Q: What does DD-PBE0 on HSE06 geometries give for the B_{Ga}-Vac_{Ga} complex in gallium nitride (charge -1, spin 1, about C1 symmetry, nucleus: Ga with 4 N at 1.92 to 1.99 Å, 3.62 Å from the atom with the most spin)?
A: The ⁶⁹Ga quadrupolar coupling constant CQ is 16.6 MHz and the integrated spin magnetization in the atom's Voronoi volume is -0.005 electrons.

Task: estimate the HSE06 hybrid DFT result for Vac_{Ga} in β-gallium oxide (charge -2, spin 1/2, on the Ga site with 4 O at a mean 1.84 Å, about Cs symmetry, nucleus: Ga with 6 O at 1.92 to 2.05 Å, part of the defect, 3.64 Å from the atom with the most spin) (remark: the state is in doubt).
Answer: ⁶⁹Ga quadrupolar coupling constant CQ 15.7 MHz, nuclear quadrupole coupling asymmetry η 0.68 and integrated spin magnetization in the atom's Voronoi volume 0.000 electrons